{"formula": "PtPd5Ta4", "sg": "Cmmm", "xc": "MACE-MPA-0 (machine-learned potential)", "polycrystalline transverse sound velocity [km/s]": 2.144, "elastic Debye temperature θ_D [K]": 283.0}
{"formula": "GaKMg2S4", "sg": "I-42m", "case": "on the lattice of Mg2AgGaS4", "xc": "DFT-r2SCAN", "average nearest-neighbor distance [angstrom]": 2.344, "average K-site bond length (4 nearest neighbors) [angstrom]": 2.792}
{"formula": "Ga3BP4", "sg": "R3m", "case": "at 20 GPa", "xc": "DFT-PBEsol", "volume per atom [Å³/atom]": 15.4}
{"formula": "Hg2Cd3S5", "sg": "R3m", "case": "-3% uniaxial strain along [0001], other dimensions held", "xc": "Stillinger-Weber (force field)", "remark": "without LO-TO splitting", "highest optical phonon frequency at Γ [cm-1]": 388}
{"formula": "Ag8TiSc", "sg": "P4/m", "xc": "DFT-r2SCAN", "volumetric mass density [g/cm3]": 9.196, "average nearest-neighbor distance [angstrom]": 2.865, "lattice constant a [angstrom]": 6.556, "lattice parameter c [angstrom]": 4.016, "average Ti-site bond length (12 nearest neighbors) [angstrom]": 2.872}
{"formula": "LiO8", "sg": "Cm", "case": "+1.5% shear strain between [010] and [100]", "xc": "DFT-PBEsol", "N(E) within ~0.2 eV of E_F [states/eV per atom]": 0.287, "energy relative to the unstrained structure [meV atom⁻¹]": 0.031, "shear stress τ [GPa]": 0.335}
{"formula": "CuScBaSe3", "sg": "Cmcm", "case": "on the lattice of BaScCuS3", "xc": "TASK", "theoretical minimum direct band gap [eV]": 1.407}
{"formula": "Cd2HfSnO6", "sg": "R3", "case": "+3% biaxial strain in the (0001) plane, other dimensions held", "xc": "DFT-r2SCAN", "energy relative to the unstrained structure [meV atom⁻¹]": 31.60, "average in-plane stress (tensile positive) [GPa]": 12.51}
{"formula": "Sn3Ge2Si7", "sg": "Cm", "xc": "r²SCAN+rVV10", "N(E) within ~0.4 eV of E_F [states/eV per atom]": 0.075}
{"formula": "Ir2FeMo", "sg": "I-4m2", "xc": "DFT-HSE06", "lowest optical phonon frequency at Γ (imaginary shown as negative) [cm-1]": 106.2}
{"formula": "AlInS3", "sg": "Cc", "xc": "AM05", "Γ-point frequency of the computational cell's topmost phonon branch [cm-1]": 501.4, "mixing energy relative to In2S3 and Al2S3 in the I41md structure [meV atom⁻¹]": -4.193}
{"formula": "Ti2MnB2", "sg": "Cmmm", "xc": "DFT-r2SCAN", "volumetric mass density [g/cm3]": 5.492, "average nearest-neighbor distance [angstrom]": 2.103, "lattice constant a [angstrom]": 3.022, "unit-cell parameter b [angstrom]": 11.03, "lattice parameter c [angstrom]": 3.125, "average Mn-site bond length (2 nearest neighbors) [angstrom]": 2.290}